First-principles data

Formula & Symmetry & Functional & min. optical phonon freq. at Γ (imag. as negative) [cm^-1] \\
\hline
TaRhRuCu & F-43m & HISS & 160.2 \\